compound & symmetry & case & method & volume per atom [Å3/atom] \\
\hline
Co2Ni4In2BC & I4/mmm & - & r2SCAN+rVV10 & 11.4 \\
NaMg$_{4}$Sb$_{3}$ & P4/mmm & at a pressure of 2 GPa & GGA-PBEsol & 26.9 \\